Simulation summary

ωB97X-D3(BJ) gives gaseous YH2(OH)⁺ (doublet, rearranged, cation of: dihydrido(hydroxo)yttrium) a shortest Y–H interatomic distance of 2.516 Å and an internuclear separation R(Y–O) of 1.913 Å.